DFT results

We ran r²SCAN on copper gallium silicide (CuGa2Si2) [P6_3/mmc, no. 194] and found that its enthalpy of formation is 0.2 eV/atom.